La$_3$Cu$_{28}$ZrO$_{48}$ (No. 42)
functional: r²SCAN+U
density: 6.58 g/cm³
energy above competing phases: 104 meV/atom
states at Fermi level: 0.05 per eV per atom

CuInSiSe4 (I-4)
functional: r²SCAN+rVV10
density: 5.03 g/cm³
energy above competing phases: -2 meV/atom
cohesive energy: 3.72 eV/atom